Computed values

HfO2:Gd (Pca2₁, 6.25% cation-site substitution, 1.56% of O sites vacant for charge balance), (001) thin film, in-plane biaxial strain -2%, one Hf30Gd2O63 quasirandom supercell, homogeneous ferroelectric switching along the polar/spacer layer-exchange path by r²SCAN (remark: the same calculation in r2SCAN+rVV10 missed its lab check; real films switch at far lower fields) → theoretical intrinsic coercivity from the steepest slope of the polarization-reversal path, forward 15.2 MV/cm, intrinsic coercive field for backward switching, from the steepest slope of the energy path 9.8 MV/cm